DFT results

Calculations on BaLaAlS4 (P2_1/m) with r2SCAN+rVV10 (remark: elastically unstable) yield a density of 3.99 g/cm³.
With r2SCAN, we obtain for Ag3Au3Sn2 (C2/m) an electrons per atom (filled shells, Ag 4d) of 9.8, a band centre from the Fermi level (filled shells, Ag 4d) of -4.95 eV, an electrons per atom (filled shells, Au 5d) of 9.7, a band centre from the Fermi level (filled shells, Au 5d) of -4.64 eV, an electrons per atom (filled shells, Sn 5s) of 1.7 and a band centre from the Fermi level (filled shells, Sn 5s) of -7.15 eV.
With r2SCAN, we obtain for Ca2IrPt3Al4 (P-4m2) a plasma frequency of 4.31 eV, a rms Fermi velocity of 6.19 ×10⁵ m/s, a resistivity times mean free path of 17.3 ×10⁻¹⁶ Ω m², a lowest plasma frequency of 3.82 eV, a highest plasma frequency of 4.54 eV and a resistivity times mean free path along best axis of 15.0 ×10⁻¹⁶ Ω m².
Calculations on La2GeSi (C2/m) with r2SCAN yield a mean Bader charge (La) of 1.25 e, a mean Bader charge (Ge) of -1.28 e and a mean Bader charge (Si) of -1.21 e.